[r2SCAN] Zr4N3 (R-3m): phonon-limited resistivity at 300 K along the most conductive direction (r2SCAN) = 48.56 μΩ·cm, resistivity anisotropy ρ_max/ρ_min (r2SCAN) = 1.52, phonon-limited resistivity at 77 K from the Ziman formula (r2SCAN) = 6.07 μΩ·cm, temperature coefficient of the phonon-limited resistivity at 300 K in r2SCAN = 0.422 % per K, Drude mean free time of electrons at 300 K from the r2SCAN functional = 6.3 fs, r2SCAN plasma frequency = 3.50 eV
[r2SCAN] NaCaIn4 (P-6m2): phonon-limited resistivity at 300 K along the most conductive direction (r2SCAN) = 23.64 μΩ·cm, resistivity anisotropy ρ_max/ρ_min (r2SCAN) = 1.35, phonon-limited resistivity at 77 K from the Ziman formula (r2SCAN) = 5.67 μΩ·cm, temperature coefficient of the phonon-limited resistivity at 300 K in r2SCAN = 0.347 % per K, Drude mean free time of electrons at 300 K from the r2SCAN functional = 11.2 fs, r2SCAN plasma frequency = 3.91 eV